* a-InGaZnO$_{4}$ at a low density of 5.53 g/cm³, O atom (bonded to 1 In, 1 Ga and 2 Zn; 3.79 Å from the defect) at interstitial H (charge -1; as a hydroxyl; nearest metals Ga at 2.3 Å, Zn at 2.4 Å, Zn at 2.7 Å, Ga at 2.8 Å and In at 2.9 Å): HSE06 on r2SCAN geometries (remark: such values missed their lab check; a learned potential made the glass; metals trap two of the electrons, and in HSE06 such forms are almost never as stable as charge +1) C_Q(¹⁷O) 2.73 MHz